We ran hybrid DFT (HSE06) on Hf<sub>3</sub>TaNb<sub>3</sub>C<sub>7</sub> (Cm, #8) and found that its density of electronic states g(E) within roughly 0.4 eV on either side of the Fermi level is 0.227 states/eV per atom. We ran DFT (LDA) on KSnH (Ama2, #40) and found that its reciprocal of the direction-averaged inverse hole effective mass is 0.314 m_e. We ran DFT (PBEsol) on a thin (100)-oriented layer of Ag<sub>8</sub>Cu (parent-cubic {731} orientation, thickness of about 9 Å, with replacement of the outermost silver by palladium) and found that its density of electronic states g(E) within roughly 0.2 eV on either side of the Fermi level is 0.336 states/eV per atom. We ran DFT (PBEsol) on Fe<sub>Pd</sub> in Pt<sub>5</sub>Pd<sub>2</sub>Zn (Pbam, #55) (1/8 substitution) and found that its density of electronic states g(E) within roughly 0.4 eV on either side of the Fermi level is 1.021 states/eV per atom, its spin polarization ratio near the Fermi energy is -0.66 %, its net spin magnetization integrated over the cell is 4.563 Bohr magnetons and its highest spin moment of any atom is 3.200 Bohr magnetons. When Tl substituting for Sn (2-fold site) in Sn2InSbSe5 (P21) (1 in 8) is calculated with DFT (r2SCAN), the computed width of the largest electronic gap close to E<sub>F</sub> is 0.944 eV and the computed energy gap between occupied and unoccupied states is 0.000 eV. When Mn<sub>Cu</sub> in Ti<sub>4</sub>CuGaN<sub>2</sub> (P-6m2, #187) (1/4 substitution) is calculated with hybrid DFT (HSE06), the substitution energy E<sub>sub</sub> is -0.08 eV. When the ordered Ta<sub>0.8</sub>Nb<sub>0.2</sub> (001) surface (I4/m, #87) (thickness t = 9.8 Å) is calculated with hybrid DFT (HSE06), the electron work function is 3.65 eV. When the MgZrPdAg (110) surface (F-43m, #216) (thickness t = 9.3 Å) is calculated with TM (remark: doubtful: it includes the strain energy of another functional's geometry), the γ<sub>surf</sub> is 1.59 J/m². We ran HISS on a sheet of WSnS2Se2 (Cm) (3 layers) and found that its density of electronic states g(E) within roughly 0.2 eV on either side of the Fermi level is 0.246 states/eV per atom. When Fe substituting for In (site 1 of 3) in In3BAs2Sb2 (P1) (1 in 12) is calculated with r²SCAN+rVV10 (remark: doubtful: the moment doesn't fit the electron count, so bands are partly filled on this k-mesh), the net spin magnetization integrated over the cell is 3.811 Bohr magnetons and the highest spin moment of any atom is 3.275 Bohr magnetons. We ran hybrid DFT (HSE06) on Sc<sub>2</sub>BiSe (R3m, #160) (remark: doubtful: it includes the strain energy of another functional's geometry) and found that its E<sub>f</sub> is -1.23 eV/atom. When neutral Va<sub>Al</sub> (site 1 of 4) in CuAl<sub>7</sub> (P4/mmm, #123) (supercell of 32 atoms) is calculated with DFT (r2SCAN), the density of electronic states g(E) within roughly 0.4 eV on either side of the Fermi level is 0.364 states/eV per atom. When the Y<sub>2</sub>ScAu (100) surface (Imm2, #44) (thickness t = 3.6 Å) is calculated with DFT (PBEsol), the γ<sub>surf</sub> is 1.31 J/m². We ran BLYP+D3(BJ) on the Cs<sub>2</sub>PoI<sub>6</sub> (111) surface (Fm-3m, #225) (thickness t = 13.5 Å) and found that its computed bandgap energy is 1.26 eV. When the CoCr<sub>2</sub>Te<sub>4</sub> (110) surface (C2/m, #12) (thickness t = 11.2 Å) is calculated with PBEsol+DMFT, the largest persistent d-electron local moment in the paramagnet is 3.971 Bohr magnetons and the maximum short-time (τ = 0) d-shell moment is 4.112 Bohr magnetons. We ran BEEF-vdW on the Au<sub>6</sub>Cu<sub>7</sub> (10-11) surface (R-3m, #166) (thickness t = 12.6 Å) and found that its electron work function is 4.91 eV. When a neutral O interstitial in MoPd2Au2 (P-3m1) (35-atom cell) is calculated with DFT (r2SCAN), the largest host-atom relaxation distance is 0.209 Å. When silicon(IV) oxide (Ibam, #72) is calculated with TASK, the median optical excitation energy is 16.83 eV. When neutral Ge<sub>Fe</sub> (site 2 of 2) in Fe<sub>6</sub>GaGe (P-6m2, #187) (pure-element reservoirs, 24-atom supercell) is calculated with MS-B86bl (remark: doubtful: it includes the strain energy of another functional's geometry), the ΔE<sub>f</sub> is 0.76 eV. We ran HSE06+D3(BJ) on ordered Mo<sub>0.5</sub>W<sub>0.5</sub>Te<sub>2</sub> (Pmn2<sub>1</sub>, #31) and found that its density of electronic states g(E) within roughly 0.4 eV on either side of the Fermi level is 0.206 states/eV per atom. We ran hybrid DFT (HSE06) on the Zr<sub>2</sub>Co<sub>2</sub>Al (100) surface (P4/mbm, #127) (thickness t = 13.7 Å) and found that its electron work function is 3.48 eV. When the MnRh<sub>3</sub>Ga<sub>2</sub> (11-20) surface (P-3m1, #164) (thickness t = 8.5 Å) is calculated with hybrid DFT (HSE06), the computed bandgap energy is 0.00 eV. We ran hybrid DFT (HSE06) on Ni<sub>2</sub>ZnSn<sub>4</sub> (C2/m, #12) and found that its atomic volume is 19.4 Å³ per atom. We ran r²SCAN+D4 on the (10-10) surface of AlSiO3 (P-31m) (4.1 Å film) and found that its CBM depth below vacuum is 2.18 eV.